Zr2FePt3 (R-3m), +1.8% shear strain between [0001] and [1-100]; DFT (PBEsol); magnetic moment per atom 0.30 μB/atom
intermetallic CoMoRuAu (F-43m), at 2 GPa; SCAN (remark: doubtful); magnetic moment per atom 0.52 μB/atom
Ti2TaWCo8 (R3m); DFT (PBE); magnetic moment per atom 0.18 μB/atom
WCrCN (I-4m2), at 6 GPa; DFT (PBE); magnetic moment per atom 0.46 μB/atom
intermetallic Ti2CrPt (Fm-3m), on the lattice of Ti2MoPt; r2SCAN meta-GGA; magnetic moment per atom 0.00 μB/atom
yttrium vanadium oxide YVO3 (P63/mmc); DFT (PBE); magnetic moment per atom 0.36 μB/atom
MnFeB8 (P2/m), +1.5% shear strain between [100] and [010]; DFT (PBE); magnetic moment per atom 0.05 μB/atom
cobalt indium germanide Co6InGe6 (P6/mmm); DFT (PBE); magnetic moment per atom 0.00 μB/atom
Ni20B6Sn3 (Fm-3m), +3% uniaxial strain along [111], other dimensions held; r2SCAN meta-GGA (remark: doubtful); magnetic moment per atom 0.03 μB/atom
intermetallic RhPt2Pd2Au3 (P2/m), -2% biaxial strain in the (001) plane; DFT (PBE) (remark: doubtful); magnetic moment per atom 0.00 μB/atom
ordered MnSe0.25Te0.75 (P-6m2); r2SCAN meta-GGA (remark: not the ground state); magnetic moment per atom 2.12 μB/atom
SnRuSe4 (Cmmm), on the lattice of PbRuSe4; DFT (PBEsol); magnetic moment per atom 0.00 μB/atom